Compound  Space group  System  Theory  Remark  Result
Bi-doped anatase TiO₂ with 2 Bi substituting for Ti and 1 oxygen vacancy per 8 formula units  -  energetically most favorable arrangement found, stress-free cell (P-1), referred to ideal anatase axes with a ≤ b, mechanically clamped single-domain response at 0 K  DFT (LDA)  the same calculation in r2SCAN+rVV10 missed its lab check; the anatase cell is probably only metastable; the field probably drives it into or near another form  effective k value along b over ±1 MV/cm 102; ΔP_b from 0 to 1 MV/cm (E ∥ b) 8.92 μC/cm2; energy storage density at 1 MV/cm along b 5.63 J/cm³
amorphous InZnO_x (In/Zn = 1/1)  -  O atom (neighbours Zn at 1.94 Å (which has 4 O), Zn at 1.96 Å (4 O), Zn at 2.04 Å (4 O), Zn at 2.05 Å (4 O); H at 2.23 Å; 2.23 Å from the defect) at interstitial H (charge 0; as H on metal; nearest metals Zn at 1.7 Å, In at 2.1 Å, Zn at 2.4 Å, Zn at 2.9 Å and In at 3.0 Å)  LAK on r²SCAN geometries  a learned potential made the glass; the structure isn't a minimum in HSE06; this form is never the stable one in HSE06  s-like net spin within the atom's PAW radius 0.006 electrons; p component of the local spin magnetization in the PAW sphere 0.125 electrons
reaction CH₂FCH₂(g) + e⁻ → C₂H₄(g) + F⁻(g)  -  parent molecule: 2-fluoroethyl radical  ωB97M-V//ωB97X-D3(BJ)  not checked against measurements  thermodynamic threshold (T = 0 K) -1.32 eV
a 6-layer stack of H-MoTe2 in AbA BcB CaC AbA BcB CaC stacking  -  sites lettered from the bottom, anions in capitals  r²SCAN+rVV10  -  a (constrained to the monolayer lattice constant a_ML) 3.536 Å
the gas-phase dissociative electron attachment e⁻ + TaCl4(OMe) → TaCl4⁻ + OCH3  -  -  B2GP-PLYP-D3(BJ)//ωB97X-D3(BJ)  not checked against measurements; a ground state's spin is unsure  thermodynamic threshold (T = 0 K) 2.51 eV
HfO₂  #29  La_Hf center, best-case growth conditions for incorporation, μ_La = -8.14 eV and μ_Hf = -9.15 eV with the elemental standard states as zero  r²SCAN with HSE06 band edges + a polaron self-interaction correction  not checked against measurements  formation energy in the 0 charge state with the Fermi level at the valence band maximum 3.03 eV
OH/NH-terminated β-Si₃N₄(0001) (6.0 OH/nm², 6.0 NH/nm²)  -  etch step (*N)2(*NH)SiF + HF(g) + H2O(g) → (*N)2SiF2···*NH2 + H2O(g) (HF adding across the Si-N back bond (to *NH), with H2O as the proton's relay), simulation cell of 1.50 nm²  transition-state theory on HSE06-D3(BJ)//r²SCAN+rVV10 with a ωB97M-V cluster correction  r2SCAN+rVV10 missed its lab check on barriers; a higher saddle may lie on the way; a lower path may exist; the surface is metastable, as it has a lower form  log10 of the rate constant in s⁻¹ for reaction from the adsorbed state at 25 °C -18.2; log10 of the rate constant in s⁻¹ for reaction from the adsorbed state at 250 °C -5.8; log10 of the rate constant in s⁻¹ for reaction from the adsorbed state at 600 °C 0.7
the gas-phase reaction Ge(NEtMe)2 → Ge(NHMe)(NEtMe) + C2H4  -  -  transition-state theory on ωB97M(2)//PBE0-D3(BJ)  not checked against measurements  log10[k∞(200 °C)/s⁻¹] -18.2; log10[k∞(300 °C)/s⁻¹] -12.6; log10[k∞(400 °C)/s⁻¹] -8.7